First-principles data

When a Ni atom (in C5H5Ni; bonded to 5 C, and to N of the surface) of reacted NiCp2 (split into C5H5Ni (on N) and C5H5 (on Ti)) on bare TiN(100) surface (0.86 nm⁻² coverage) is calculated with RPBE ΔSCF on r2SCAN+rVV10 geometries (remark: its lab check passed, but had no case like this; its calibration, in a metal, may not carry over; other products may be lower; less sure for a transition metal in a compound), the Ni 2p3/2 binding energy (referenced to the Fermi level, calibrated to one measured line) is 852.71 eV.